Computed values

When a gold atom occupying a zirconium lattice site in orthorhombic perovskite lead zirconate (space group Pbam) is calculated with DD-RSH-CAM (remark: this charge state isn't settled), the distance from the Au atom to its nearest neighbour, O (charge -4) is 2.18 Å and the displacement of the Au atom from the lattice site (charge -4) is 1.29 Å.